a-InGaO (In:Ga = 2:1), O atom (bonded to 2 In and 1 Ga at 1.95 to 2.13 Å), non-defective cell, melt-quench realization 7
functional: LAK on r2SCAN geometries
remark: such values missed their lab check; a learned potential made the glass
C_Q (e²qQ/h) of ¹⁷O: 4.29 MHz

amorphous In-Ga-Zn oxide (In:Ga:Zn = 3:2:1), O atom (bonded to 2 In and 1 Ga; 3.13 Å from the defect) at an O vacancy (charge 0; the missing O was bonded to 2 In and 2 Ga; nearest metals Ga at 1.7 Å, Ga at 1.8 Å, In at 2.0 Å, In at 2.4 Å and In at 3.5 Å)
functional: HSE06 on r2SCAN geometries
remark: such values missed their lab check; a learned potential made the glass; includes a lasting rearrangement of the glass
C_Q (e²qQ/h) of ¹⁷O: 5.98 MHz